DFT results

* RhH(PF₃)₄* dissociation into RhH(PF₃)₃* and PF₃* on P-precovered Rh(111) (5.1 P/nm²), supercell area of 1.57 nm²: harmonic transition-state theory on r2SCAN+rVV10//rev-vdW-DF2 (remark: the same calculation in rev-vdW-DF2 missed its lab check on clean surfaces' barriers; the slab's lower magnetic state isn't used) log10 of the forward rate constant in s⁻¹ (200 °C) 2.4, log10 of the forward rate constant in s⁻¹ (300 °C) 4.3, log10 of the forward rate constant in s⁻¹ (400 °C) 5.7, log10 of the reaction probability per collision from the gas (300 °C) -7.7
* pair of neutral Rh and Ir atoms in vacuum, lowest-lying state found, unrestricted orbitals: scalar-relativistic r2SCAN (remark: spin-contaminated, so the true ground state's may differ) net number of unpaired spins (0.45 Å apart) 2, net number of unpaired spins (0.7 Å apart) 2